Computed values

Li2In3Ge3 (116) surface in I-4m2 | PBEsol | surface energy 0.71 J m-2
Ca4(O2)F6 (111) surface in Cmmm | r2SCAN+rVV10 | surface energy 0.64 J m-2
TiSnCl6 (0001) surface in R3 | r2SCAN+rVV10 (remark: may be polar) | surface energy 0.35 J m-2
SrLaRh2O6 (011) surface in Pmn21 | r²SCAN | surface energy 1.41 J m-2